{"formula": "polar orthorhombic HfO2 (space group 29) with a cation-site Zr fraction of 75%", "case": "cell relaxed to zero stress, single Zr24Hf8O64 SQS, all units switched together via the tetragonal structure", "xc": "r2SCAN+rVV10", "volume per cation at the transition state [Å3]": 33.76, "computed bandgap (at the transition state) [eV]": 4.75}
{"formula": "tetragonal (P42/nmc) HfO2 co-doped with 12.5 at.% In and 12.5 at.% Ta (cation basis)", "case": "zero stress, one Hf24In4Ta4O64 special quasirandom structure (SQS)", "xc": "r2SCAN+rVV10", "remark": "the tetragonal cell is distorted, and is tetragonal only on average", "cell volume per cation [Å3]": 33.44}
{"formula": "polar orthorhombic ZrO2 (space group 29) with cation-site Sr at 3.12% and compensating O vacancies on 1.56% of the O sublattice", "case": "(111) epitaxial film, +3% biaxial strain, alloy modeled by one Zr31SrO63 SQS", "xc": "r2SCAN+rVV10", "cell volume per cation [Å3]": 35.22, "average anion off-centring along the polar direction, relative to the fluorite sites [Å]": 0.227, "mean biaxial stress (tension positive) [GPa]": 7.5}
{"formula": "AlN (wurtzite), La content 16.7% of cation sites", "case": "fully relaxed, one Al40La8N48 SQS, uniform switching through the layered hexagonal (P6_3/mmc) structure", "xc": "r2SCAN+rVV10", "volume per cation at the transition state [Å3]": 23.11, "transition-state c/a ratio": 1.305, "computed bandgap (at the transition state) [eV]": 2.19}